Computed values

r²SCAN+rVV10 run on H-terminated Ge(110), reaction Si2H6(g) + H* → SiH3* + SiH4(g) (exchange with a surface group; the molecule's Si atom gives one of its own H atoms to the leaving group, and takes the surface's) at a surface Ge atom, surface cell area 1.36 nm² (remark: not checked against measurements) finished: forward reaction barrier from the adsorbed state = 1.73 eV, transition-state energy relative to the separated reactants = 1.50 eV, barrier for the back reaction of the adsorbed products = 2.01 eV, overall energy barrier including desorption (largest rise from any state to a later one) = 1.73 eV
harmonic transition-state theory on r²SCAN+rVV10//rev-vdW-DF2 run on bond scission step c-[CH2CH2CH2CHCH]* → c-[CH2CH2CHCHCH]* + H* on the Sc/Si termination of ScSi(010) (lattice constants c < a < b) (remark: the same calculation in rev-vdW-DF2 missed its lab check on barriers; the program warned about an electronic state) finished: log10 k_fwd (s⁻¹) at 200 °C = 6.2, log10 k_fwd (s⁻¹) at 300 °C = 7.4, log10 k_fwd (s⁻¹) at 400 °C = 8.2, base-10 logarithm of the per-site reverse rate constant in s⁻¹ at 300 °C and unit coverages = 3.6, log₁₀ of the surface reaction probability per collision from the gas phase at 300 °C = -1.6
r²SCAN+rVV10 run on Al-for-Hf substitution at the (010)-plane 180° ferroelectric domain wall in o-phase (Pca2_1) Hf0.5Zr0.5O2, with the tetragonal pattern kept and the polar layers in register, cations ordered in planes that alternate along c, at +1% biaxial strain across the polar axis, charge -1, defect at (0, 0, 0) of the non-polar parent's cell, one defect per 53 Å² of wall (remark: not checked against measurements; uncorrected for its images' field, which can attract the wall) finished: magnitude of the energy change of the defect from one domain to the other = 0.000 eV
scalar-relativistic ωB97M-V run on neutral Mg atom interacting with a neutral Ca atom in vacuum, lowest electronic state found, unrestricted calculation (remark: unlike r2SCAN's) finished: number of unpaired electrons (n_α − n_β) at r = 0.125 Å = 0.00, number of unpaired electrons (n_α − n_β) at r = 0.15 Å = 0.00, number of unpaired electrons (n_α − n_β) at r = 0.8 Å = 2, number of unpaired electrons (n_α − n_β) at r = 0.9 Å = 2, number of unpaired electrons (n_α − n_β) at r = 1 Å = 2, number of unpaired electrons (n_α − n_β) at r = 2.2 Å = 2